First-principles data

MgFeO3 (R-3); r2SCAN+U; electron effective mass for density of states calculations: 14 m₀; effective density of states for electrons at room temperature: 1.3e+21 cm^-3; energy separation to the next conduction band of the same spin: 0.00 eV; hole mass: 12 m₀; valence-band density-of-states effective mass: 14 m₀; effective density of states in the valence band at room temperature: 1.4e+21 cm^-3
tetragonal Li2 Na1 P1 Se4 (I-42m); DFT-r2SCAN; energy spacing of the two uppermost valence bands: 0.06 eV
Au2ZnAl (Cm); DFT-r2SCAN; mean Bader basin volume V_Bader of Au: 22.5 Å3; mean Bader basin volume V_Bader of Zn: 11.9 Å3; mean Bader basin volume V_Bader of Al: 7.3 Å3
rhombohedral ordered NaIn0.75Ga0.25O2 (R-3m); DFT-HSE06; calculated band-gap energy (incl. SOC): 3.75 eV
Mg6Ga8Al (R-3); DFT-r2SCAN; mean Bader basin volume V_Bader of Mg: 7.0 Å3; mean Bader basin volume V_Bader of Ga: 28.1 Å3; mean Bader basin volume V_Bader of Al: 27.6 Å3
hexagonal Bi1 C2 Ga1 Sc4 (P-6m2); DFT-r2SCAN; unscreened free-electron (Drude) plasma energy: 4.37 eV; lowest of the three principal unscreened plasma energies: 0.50 eV; ħω of the lowest plasmon: 13.15 eV; solar absorptance of an opaque sample: 47 %; visible light transmittance of a 10 nm film: 34 %; hyperbolic bandwidth: 0.34 eV
monoclinic Cl7 In3 Te1 (Cm); r2SCAN+rVV10; valence-band density-of-states effective mass: 2.5 m₀; effective density of states in the valence band at room temperature: 9.9e+19 cm^-3; energy spacing of the two uppermost valence bands: 0.00 eV
monoclinic Tl2SmErS4 (thallium samarium erbium sulfide) (P2/m); r2SCAN+rVV10; formation enthalpy: -1.7 eV atom⁻¹